{"formula": "CuAu6Ga2", "sg": "C2/m", "xc": "r2SCAN", "mean atoms-in-molecules (AIM) basin volume for Cu [Å3]": 11.3, "mean atoms-in-molecules (AIM) basin volume for Au [Å3]": 19.1, "mean atoms-in-molecules (AIM) basin volume for Ga [Å3]": 11.9}
{"formula": "FeRuSi2", "sg": "Pmma", "xc": "r2SCAN", "mean atoms-in-molecules (AIM) basin volume for Fe [Å3]": 10.9, "mean atoms-in-molecules (AIM) basin volume for Ru [Å3]": 15.0, "mean atoms-in-molecules (AIM) basin volume for Si [Å3]": 9.7}
{"formula": "K2UBr2Cl4", "sg": "C2/m", "xc": "r2SCAN+U", "mean atoms-in-molecules (AIM) basin volume for K [Å3]": 23.4, "mean atoms-in-molecules (AIM) basin volume for U [Å3]": 19.1, "mean atoms-in-molecules (AIM) basin volume for Br [Å3]": 43.5, "mean atoms-in-molecules (AIM) basin volume for Cl [Å3]": 36.0}
{"formula": "BaPuBr6", "sg": "R-3", "xc": "r2SCAN+U", "mean atoms-in-molecules (AIM) basin volume for Ba [Å3]": 29.7, "mean atoms-in-molecules (AIM) basin volume for Pu [Å3]": 19.3, "mean atoms-in-molecules (AIM) basin volume for Br [Å3]": 42.4}